Within r²SCAN+rVV10, BaAg2OsCl8 (No. 2) is found to have a CBM effective mass of 13.00 m0.

Cu3(PO4)F3 (R3) was studied in r²SCAN+U, where its number of 3d electrons per copper atom in filled states equals 9.1, its copper 3d band centre (filled states only, valence band top at zero) equals -3.15 eV, its number of 3p electrons per phosphorus atom in filled states equals 1.1, its phosphorus 3p band centre (filled states only, valence band top at zero) equals -5.01 eV, its number of 2p electrons per oxygen atom in filled states equals 5.0 and its oxygen 2p band centre (filled states only, valence band top at zero) equals -2.88 eV.